r²SCAN run on tetragonal Al3CCr8 [P422, tetragonal] finished: lowest zone-centre optic mode frequency (negative when imaginary) = 78.20 cm⁻¹